First-principles data

ordered MoTe1.25Se0.75, two-dimensional (2D) nanosheet by PBE (remark: doubtful: the cell and its end members may not have kept one structure) → enthalpy of mixing from the two-dimensional end members MoSe2 and MoTe2 of the same structure type 8.735 meV per atom